formula, system, functional, remark, result
(0001) slab in vacuum with 10 cation layers cleaved from bulk wurtzite ZnO (space group P6_3mc), "2×2 in-plane cell, positive termination decorated with F⁻ and negative termination with H⁺, 2 of each per 36 Å²", r2SCAN+rVV10, not checked against measurements, layer-averaged bond length for cation layer 7 (layer 1 at the positive polar face) 1.971 Å; layer-averaged bond length for cation layer 8 (layer 1 at the positive polar face) 1.971 Å; layer-averaged bond length for cation layer 9 (layer 1 at the positive polar face) 1.972 Å; layer-averaged bond length for cation layer 10 (layer 1 at the positive polar face) 1.956 Å
10-cation-layer rutile (P42/mnm) SnO₂(001) slab in vacuum, adsorbate density 1 HF/23 Å² on each face, r2SCAN+rVV10, not checked against measurements; sensitive to the arrangement of H, mean metal–ligand bond distance ⟨d⟩ in metal layer 7 numbered from the termination with the higher vacuum level 2.061 Å; mean metal–ligand bond distance ⟨d⟩ in metal layer 8 numbered from the termination with the higher vacuum level 2.060 Å; mean metal–ligand bond distance ⟨d⟩ in metal layer 9 numbered from the termination with the higher vacuum level 2.057 Å; mean metal–ligand bond distance ⟨d⟩ in metal layer 10 numbered from the termination with the higher vacuum level 1.992 Å
free-standing (011) slab of polar orthorhombic (Pca21) Hf₀.₅Zr₀.₅O₂ with 16 cation layers, "Ps along c, interleaved Hf and Zr atomic layers, nothing adsorbed", r2SCAN+rVV10, not checked against measurements; it may have no barrier to the lower form; only metastable, layer-averaged bond length for cation layer 7 (layer 1 at the positive polar face) 2.127 Å; layer-averaged bond length for cation layer 8 (layer 1 at the positive polar face) 2.124 Å; layer-averaged bond length for cation layer 9 (layer 1 at the positive polar face) 2.127 Å; layer-averaged bond length for cation layer 10 (layer 1 at the positive polar face) 2.124 Å; layer-averaged bond length for cation layer 11 (layer 1 at the positive polar face) 2.127 Å; layer-averaged bond length for cation layer 12 (layer 1 at the positive polar face) 2.125 Å